* interstitial H near the SiO2/4H-SiC interfaces on both polar faces (model 3), 3.1 Å into the amorphous SiO2 from interface 1, the Si face, (0001), of 4H-SiC against SiO2, bonded to 1 O at charge +1, bonded to 1 Si at charge -1: HSE06 (remark: one site in one model; shallow levels aren't counted; its depth differs with its charge) stable charge with the Fermi level at the VBM of 4H-SiC 1 e, stable charge with the Fermi level at the CBM of 4H-SiC -1 e